DFT results

With r²SCAN, we obtain for lithium tantalate in Cmcm, no. 63 (remark: doubtful: it includes the strain energy of another functional's geometry) a total energy with respect to the R3c structure of 202.4 meV per atom.
With GGA-PBEsol, we obtain for lithium niobate in C2/m, no. 12 (remark: doubtful: it includes the strain energy of another functional's geometry) a total energy with respect to the R3c structure of 51.23 meV per atom.